Formula, System, Theory, Remark, Reaction energy (from the separated reactants to the adsorbed products) [eV]
"monoclinic HfO2(001) (aminated, bridging NH2: 3.8 nm⁻², bridging OH: 3.8 nm⁻²)", "reaction MoOCl4 → MoOCl3* + Cl*, slab cell with a surface area of 1.06 nm²", rev-vdW-DF2//r2SCAN+rVV10, not checked against measurements; the slab has a lower form, -1.29